DFT results

When Cr$_2$Pt$_6$B(1 1 1) surface (Fm$\bar{3}$m) (film thickness 9.2 Å) is calculated with PBEsol+DMFT, the maximum dynamically screened moment of a d shell in the paramagnetic state is 4.335 μ_B and the maximum equal-time d-shell moment is 4.424 μ_B. When ZrV$_2$Ga$_4$(1 0 1) surface (I4/mmm) (film thickness 12.0 Å) is calculated with LDA, the DOS within ~0.2 eV of E$_F$ is 0.706 states/eV per atom. We ran mBEEF on cesium hexafluoroosmate(V) (CsOsF$_6$) (R$\bar{3}$m) and found that its volume per atom is 18.8 Å³ per atom. We ran PBEsol on a neutral C vacancy in Ti2C (P-3m1) (27-atom cell, Ti-rich) and found that its formation energy E$_f$ is 0.61 eV. When a 2D form of MnS$_5$F (P1) (2L) is calculated with HSE06, the DOS within ~0.2 eV of E$_F$ is 0.253 states/eV per atom, the spin polarization near the Fermi level is 36.50 % and the maximum atom-resolved spin moment is 4.072 μ_B. When In incorporated on the Ga sublattice (In$_{Ga}$) (4-fold site) in Sr$_2$Au$_4$Ga$_3$Ge (C222) (substituted fraction x = 1/9) is calculated with LDA, the DOS within ~0.4 eV of E$_F$ is 0.417 states/eV per atom. We ran revTPSS on LaYGa$_2$ (I4/mmm) and found that its DOS within ~0.4 eV of E$_F$ is 0.546 states/eV per atom. When the (100) surface of TiRhCu2 (I4/mmm) (3.6 Å film) is calculated with rVV10, the E$_{vac}$ − E$_F$ is 4.42 eV.